DD-r²SCANH run on Sn₃Ti₂C₅ in P3m1 finished: computed energy band gap = 1.5 eV